DFT results

1. LiMnO(AsO4) (P-1): r2SCAN+U calculated band gap 1.57 eV
2. ZrRbCsF₆ (F4̄3m, no. 216): DD-r2SCANH with spin-orbit coupling calculated band gap 13.10 eV
3. BeAl2GeO6 (P21): r²SCAN calculated band gap 5.16 eV
4. CsInF3 (Fm-3m): GW (G0W0 from r2SCAN) calculated band gap 5.65 eV
5. lithium beryllium phosphate (Pc, no. 7): HSE calculated band gap 8.31 eV
6. Sc₂FeCoO₆ (R3, no. 146): GGA-PBE calculated band gap 0.48 eV
7. LaCeTeF4 (R3m): HSE calculated band gap 2.98 eV
8. delafossite LuAgO2 (R-3m): HSE calculated band gap 3.50 eV
9. ThAg₂F₆ (P6̄2m, no. 189): HSE calculated band gap 4.54 eV
10. Hg3Te2At2 (I213): HSE calculated band gap 2.04 eV
11. InAuS₂ (I4̄2d, no. 122): HSE calculated band gap 0.31 eV
12. potassium chromite (R3m, no. 160): GGA-PBE calculated band gap 1.77 eV